Computed values

r2SCAN ΔSCF on r2SCAN+rVV10 geometries gives an O atom (bonded to Ru, and to Hf of the surface) of intact adsorbed RuO4 on hydroxylated monoclinic HfO2(001), with 7.6 bridging OH per nm² (coverage 0.95 per nm²) (remark: its lab check passed, but had no case like this; less sure, as electrons probably drifted into a level that the hole pulls down) an O 1s core-level binding energy (CLBE, from the surface's pre-adsorption vacuum level, aligned to one measured peak) of 537.07 eV, an O 1s core-level shift with respect to the substrate line of 1.77 eV and a final-state term of ΔEB(O 1s) relative to the substrate peak of -0.86 eV.